[r2SCAN ΔSCF on r2SCAN+rVV10 geometries] clean RuAl(110) surface, C atom (bonded to 3 H and C) of intact adsorbed acetic acid, surface concentration Γ = 1.00 nm⁻² (remark: not checked against measurements): chemical shift of the carbon 1s binding energy relative to C with 3 H and one C as neighbours in AcOH vapour after adding the work function of the surface without adsorbate = -1.77 eV, carbon 1s binding energy shift excluding final-state relaxation (measured from C with 3 H and one C as bonded neighbours in AcOH vapour, aligned to the vacuum level by adding the adsorbate-free work function) = 0.59 eV, final-state effect on the carbon 1s core-level shift from carbon bonded to 3 H and another C in an isolated AcOH molecule after vacuum-level alignment with the adsorbate-free surface's work function = -2.36 eV
[PBEsol ΔSCF on r2SCAN+rVV10 geometries] hydroxylated α-Al2O3(0001) (15.3 bridging OH/nm²), C atom (in C13H17HfO; bonded to 3 H and O) of the adsorbed product of the step O-H* + Hf(MeCp)2Me(OMe) → O-Hf(MeCp)2(OMe)* + CH4, surface concentration Γ = 0.73 nm⁻² (remark: not checked against measurements; the product may have lower forms): core-level C 1s binding-energy shift (relative to C bonded to 3 H and O in gaseous Hf(MeCp)2Me(OMe)) = -1.25 eV
[PBEsol ΔSCF on r2SCAN+rVV10 geometries] Si0.5Ge0.5(100)(2×1) surface with one hydrogen atom bonded to each end of every dimer, C atom (in CH3; bonded to 3 H, and to Si of the surface; one of 2 alike) of reacted InMe3 (split into CH3In (on Ge) and 2 × CH3 (on Si)), surface concentration Γ = 0.82 nm⁻² (remark: not checked against measurements; one random arrangement of the alloy; other products may be lower): ΔBE(C 1s) vs. C bonded to 3 H and In in InMe3(g) = -0.46 eV
[r2SCAN ΔSCF on r2SCAN+rVV10 geometries] clean TiN(100) surface, C atom (bonded to 3 H and C) of intact adsorbed BuSH, surface concentration Γ = 0.86 nm⁻² (remark: not checked against measurements; the hole is probably overscreened in this small cell): core-level C 1s binding-energy shift (relative to C bonded to 3 H and C in gaseous BuSH, after adding the adsorbate-free surface's work function) = -1.64 eV, final-state (screening) part of the C 1s shift (relative to C bonded to 3 H and C in gaseous BuSH, after adding the adsorbate-free surface's work function) = -1.98 eV
[r2SCAN ΔSCF on r2SCAN+rVV10 geometries] clean Ru(0001), C atom (in CO; bonded to O, and to 3 Ru of the surface) of reacted RuCpEt(CO)2 (split into C8H10ORu (on Ru) and CO (on Ru)), surface concentration Γ = 0.99 nm⁻² (remark: not checked against measurements; other products may be lower): core-level C 1s binding-energy shift (relative to C bonded to O and Ru in gaseous RuCpEt(CO)2, after adding the adsorbate-free surface's work function) = -2.72 eV, initial-state part of the C 1s shift (relative to C bonded to O and Ru in gaseous RuCpEt(CO)2, after adding the adsorbate-free surface's work function) = 0.36 eV, final-state (screening) part of the C 1s shift (relative to C bonded to O and Ru in gaseous RuCpEt(CO)2, after adding the adsorbate-free surface's work function) = -3.08 eV
[r2SCAN ΔSCF on r2SCAN+rVV10 geometries] p(2×1)-O/Mo(110) (0.5 ML, threefold hollow), C atom (bonded to 2 H, C and Al, and to Mo of the surface) of intact adsorbed AlEt3, surface concentration Γ = 0.89 nm⁻² (remark: not checked against measurements; at best metastable, as a reacted form is lower): core-level C 1s binding-energy shift (relative to C bonded to 2 H, C and Al in gaseous AlEt3, after adding the adsorbate-free surface's work function) = -1.05 eV, initial-state part of the C 1s shift (relative to C bonded to 2 H, C and Al in gaseous AlEt3, after adding the adsorbate-free surface's work function) = 1.84 eV, final-state (screening) part of the C 1s shift (relative to C bonded to 2 H, C and Al in gaseous AlEt3, after adding the adsorbate-free surface's work function) = -2.89 eV
[HSE06 ΔSCF on r2SCAN+rVV10 geometries] hydroxylated m-HfO2(-111) with terminal and bridging OH coverages of 2.3 and 2.3 nm⁻², C atom (in C4H11HfN2; bonded to 3 H and N; one of 3 alike) of the adsorbed product of the step O-Hf(NMe2)3* → O-Hf(NMe2)(NMeCH2)* + HNMe2 (earlier: Hf(NMe2)4 binds at O-H and loses NMe2 as HNMe2), surface concentration Γ = 0.76 nm⁻² (remark: not checked against measurements; the product may have lower forms): C 1s XPS peak shift in binding energy, with C bonded to 3 H and one N in vapor-phase Hf(NMe2)4 set to zero = -0.40 eV
[PBEsol ΔSCF on r2SCAN+rVV10 geometries] amorphous SiO2 with 4.1 OH groups/nm², C atom (in C12H33HfN4; bonded to 3 H and N; C-N 1.48 Å) of reacted Hf(NEtMe)4 (turned into C12H33HfN4 (with H from the slab, on O)), surface concentration Γ = 0.69 nm⁻² (remark: not checked against measurements; one small patch, and a learned potential made the glass; the surface is metastable, as it has a lower form; other products may be lower): C 1s BE shift with respect to C attached to 3 H and one N in gas-phase tetrakis(ethylmethylamino)hafnium = -0.16 eV
[r2SCAN ΔSCF on HSE06 geometries] SiO2 film on (11-20)-oriented 4H-SiC, C atom (bonded to 4 Si at 1.88 to 1.89 Å; 6.8 Å into the 4H-SiC from the interface) in a stack (remark: atoms' shifts narrowly missed their lab check; one small model of the interface): ΔE_B(C 1s) referenced to the average line position inside the 4H-SiC layer = 0.00 eV
[r2SCAN ΔSCF on r2SCAN+rVV10 geometries] Si(110):H with a single H on every topmost Si atom, C atom (in C5H9O2; bonded to H and 2 C) of reacted acetylacetone (enol) (turned into C5H9O2 (with H from the slab, on Si)), surface concentration Γ = 0.80 nm⁻² (remark: not checked against measurements; other products may be lower): C 1s BE shift (ref. C bound to H and 2 C in Hacac vapor) = -1.45 eV, initial-state part of the C 1s shift (relative to C bonded to H and 2 C in gaseous Hacac) = 0.01 eV, final-state (screening) part of the C 1s shift (relative to C bonded to H and 2 C in gaseous Hacac) = -1.46 eV
[r2SCAN ΔSCF on r2SCAN+rVV10 geometries] β-Si3N4(0001) surface with 6.0 NH2 and 6.0 NH groups per nm², C atom (in C3H9Si; bonded to 3 H and Si; one of 3 alike) of the adsorbed product of the step N-H* + SiMe3Cl → N-SiMe3* + HCl, surface concentration Γ = 0.67 nm⁻² (remark: not checked against measurements; the product may have lower forms): C 1s core-electron binding energy shift (ΔCEBE) from the C site with 3 H and one Si as bonded neighbours in an isolated SiMe3Cl molecule = -1.71 eV, initial-state part of the C 1s shift (relative to C bonded to 3 H and Si in gaseous SiMe3Cl) = -0.76 eV, final-state (screening) part of the C 1s shift (relative to C bonded to 3 H and Si in gaseous SiMe3Cl) = -0.95 eV
[RPBE ΔSCF on r2SCAN+rVV10 geometries] pristine (010) facet of Pnma NiSi (smallest lattice constant b), C atom (bonded to 3 H and N; one of 3 alike) of intact adsorbed AlH3(NMe3), surface concentration Γ = 0.89 nm⁻² (remark: not checked against measurements; the thin slab distorts; the surface is metastable, as it has a lower form; at best metastable, as a reacted form is lower; the hole is probably overscreened in this small cell): core-level C 1s binding-energy shift (relative to C bonded to 3 H and N in gaseous AlH3(NMe3), after adding the adsorbate-free surface's work function) = -0.08 eV
[RPBE ΔSCF on r2SCAN+rVV10 geometries] Ir(111) with one fcc-bound O atom per four top-layer Ir atoms (2×2 periodicity), C atom (bonded to 2 H and 2 C; 2.5 Å above the adsorbate-free surface's top heavy atom) of intact adsorbed Ru(EtCp)2, surface concentration Γ = 0.98 nm⁻² (remark: not checked against measurements; partly dissociated, with a bond stretched by over 18%; the hole is probably overscreened in this small cell): core-level C 1s binding-energy shift (relative to C bonded to 2 H and 2 C in gaseous Ru(EtCp)2, after adding the adsorbate-free surface's work function) = -0.07 eV
[PBEsol ΔSCF on r2SCAN+rVV10 geometries] bare Co(0001), C atom (in CH3Ga; bonded to 3 H and Ga) of reacted GaMe3 (split into CH3Ga (on Co) and 2 × CH3 (on Co)), coverage 1.19 per nm² (remark: not checked against measurements; other products may be lower; the hole is probably overscreened in this small cell): shift in carbon 1s binding energy from that of carbon bonded to 3 H and Ga in trimethylgallium vapour, on adding the work function of the surface without the adsorbate = -0.57 eV
[PBEsol ΔSCF on r2SCAN+rVV10 geometries] amorphous InGaZnO4 with 6.9 OH groups/nm², C atom (bonded to H and 2 C; one of 3 alike) of intact adsorbed MgCp2, surface concentration Γ = 0.86 nm⁻² (remark: not checked against measurements; one small patch, and a learned potential made the glass; the surface is metastable, as it has a lower form; partly dissociated, with a bond stretched by over 18%; a bond of the surface opens): C 1s core-level shift (CLS) referenced to the C atom with H, 2 C and Mg neighbors in an isolated MgCp2 molecule = -1.41 eV
[HSE06 ΔSCF on r2SCAN geometries] 4H-SiC [P63mc], Cl on C's site next to interstitial H, 4H polytype, charge +2, on the C site with 4 Si at 1.89 Å, atom: C with 4 Si at 1.83 to 1.90 Å, 3.2 Å from the defect (remark: such values missed their lab check): C 1s binding energy shift with respect to the corresponding site in the pristine bulk = 1.02 eV, C 1s core-level binding energy shift relative to the average over C sites in the perfect crystal = 0.99 eV